First-principles data

Zn4AgPtLa2 (Amm2) | SevenNet-l3i5 (machine-learned potential) | GH: 17.45 GPa | isotropic Young's modulus in the Voigt–Reuss–Hill (VRH) scheme: 48.60 GPa | Poisson's ratio (Voigt–Reuss–Hill average): 0.392 | vL (polycrystal): 3.408 km/s | isotropic aggregate VS: 1.434 km/s | Debye temperature derived from elastic moduli: 176.1 K